First-principles data

r2SCAN meta-GGA gives Ti substituting for Sn in Ba3ScSn2O9 (space group P-3m1) (1 in 6) (remark: doubtful) a DOS near E<sub>F</sub> (about ±0.4 eV) of 0.531 states/eV per atom and a net spin magnetisation per cell of 2.918 μ_B.
TM gives the Nb<sub>V</sub> defect in L12 VPt<sub>3</sub> (1 out of 8) a DOS near E<sub>F</sub> (about ±0.4 eV) of 0.868 states/eV per atom, a spin polarisation near the Fermi level of 63.01 %, a net spin magnetisation per cell of 10.03 μ_B and a largest atomic spin magnetic moment of 1.541 μ_B.
DFT (PBEsol) gives Chevrel-phase Mo<sub>6</sub>TlS<sub>8</sub> a DOS near E<sub>F</sub> (about ±0.4 eV) of 0.610 states/eV per atom.
HSE06 hybrid DFT gives Ti<sub>2</sub>S<sub>3</sub> (space group #163) a DOS near E<sub>F</sub> (about ±0.4 eV) of 0.362 states/eV per atom.
r²SCAN+SOC predicts that a neutral Ru vacancy (site 3 of 3) in Zr4Ru5Ga (space group P4/mmm) (40-atom cell) has a DOS near E<sub>F</sub> (about ±0.4 eV) of 0.274 states/eV per atom.
r2SCAN meta-GGA predicts that Fe25Ir2 (space group Immm) (close pair) has a DOS near E<sub>F</sub> (about ±0.4 eV) of 0.880 states/eV per atom, a spin polarisation near the Fermi level of -55.58 % and a largest atomic spin magnetic moment of 2.727 μ_B.
HSE06 hybrid DFT gives Li substituting for Zn (14-fold site) in NbCu2Zn3 (space group P4/mmm) (1 in 12) a DOS near E<sub>F</sub> (about ±0.4 eV) of 0.292 states/eV per atom.
r2SCAN meta-GGA predicts that the neutral V<sub>Ag</sub> defect in MoPt<sub>2</sub>Ag (space group #123) (32 atoms/cell) has a DOS near E<sub>F</sub> (about ±0.4 eV) of 0.612 states/eV per atom.
rev-vdW-DF2 gives W<sub>2</sub>V<sub>2</sub>S<sub>5</sub>Te<sub>3</sub> (space group #156) a DOS near E<sub>F</sub> (about ±0.4 eV) of 0.391 states/eV per atom, a spin polarisation near the Fermi level of -19.93 % and a largest atomic spin magnetic moment of 0.751 μ_B.
SG4 gives the Sc<sub>Zr</sub> defect (8-fold site) in Zr<sub>5</sub>Pb<sub>3</sub> (space group #193) (1 out of 20) a DOS near E<sub>F</sub> (about ±0.4 eV) of 0.743 states/eV per atom.
DFT (PBEsol) predicts that HfTaC<sub>2</sub> (space group #166) has a DOS near E<sub>F</sub> (about ±0.4 eV) of 0.268 states/eV per atom.
HSE06 hybrid DFT gives NdGa6 (space group P4/nbm) a DOS near E<sub>F</sub> (about ±0.4 eV) of 0.170 states/eV per atom, a spin polarisation near the Fermi level of 2.46 % and a largest atomic spin magnetic moment of 3.044 μ_B.
DFT (PBEsol) predicts that Mg substituting for Ca (12-fold site) in Ca3Au2Zn2Sb4 (space group P-3m1) (1 in 9) has a DOS near E<sub>F</sub> (about ±0.4 eV) of 0.166 states/eV per atom.
HSEsol gives a neutral Ni-on-Al antisite (14-fold site) in Ru2NiAl2 (space group I4mm) (25-atom cell) a DOS near E<sub>F</sub> (about ±0.4 eV) of 0.685 states/eV per atom.
r2SCAN meta-GGA gives Y<sub>6</sub>As<sub>2</sub>Sb<sub>3</sub>Bi (space group #2) a DOS near E<sub>F</sub> (about ±0.4 eV) of 0.113 states/eV per atom.
DFT (PBEsol) predicts that a neutral Sn vacancy in Ag4Sn3Se8 (space group R-3m) (30-atom cell) has a DOS near E<sub>F</sub> (about ±0.4 eV) of 0.363 states/eV per atom.
optB88-vdW predicts that a neutral Ni vacancy in RuNi2Al3 (space group P-3m1) (36-atom cell) has a DOS near E<sub>F</sub> (about ±0.4 eV) of 0.469 states/eV per atom.
r²SCAN+rVV10 predicts that the Ti<sub>Cr</sub> defect in AlB2-type CrB<sub>2</sub> (1 out of 8) has a DOS near E<sub>F</sub> (about ±0.4 eV) of 0.336 states/eV per atom, a spin polarisation near the Fermi level of 56.30 %, a net spin magnetisation per cell of 13.89 μ_B and a largest atomic spin magnetic moment of 2.226 μ_B.
DFT-LDA gives Ta<sub>3</sub>Cr<sub>5</sub>N<sub>4</sub> (space group #99) (remark: doubtful) a DOS near E<sub>F</sub> (about ±0.4 eV) of 0.462 states/eV per atom, a spin polarisation near the Fermi level of 13.74 % and a largest atomic spin magnetic moment of 1.672 μ_B.
r²SCAN+rVV10 predicts that the Co<sub>Pd</sub> defect (4-fold site) in Y<sub>2</sub>Pd<sub>3</sub>RhGe<sub>4</sub> (space group #21) (1 out of 9) has a DOS near E<sub>F</sub> (about ±0.4 eV) of 0.471 states/eV per atom.
DFT (PBEsol) gives the neutral He<sub>i</sub> defect in Rh (27 atoms/cell) a DOS near E<sub>F</sub> (about ±0.4 eV) of 1.349 states/eV per atom.
r²SCAN+SOC predicts that a neutral H interstitial in Sc2HfS4 (space group Cmmm) (28-atom cell) has a DOS near E<sub>F</sub> (about ±0.4 eV) of 0.384 states/eV per atom.
DFT (PBEsol) predicts that the Sn<sub>V</sub> defect in Ta<sub>5</sub>VCN<sub>5</sub> (space group #156) (1 out of 4) has a DOS near E<sub>F</sub> (about ±0.4 eV) of 0.339 states/eV per atom.
r2SCAN meta-GGA predicts that the Ta<sub>Ru</sub> defect in Ru<sub>2</sub>B<sub>3</sub> (space group #194) (1 out of 16) has a DOS near E<sub>F</sub> (about ±0.4 eV) of 0.221 states/eV per atom.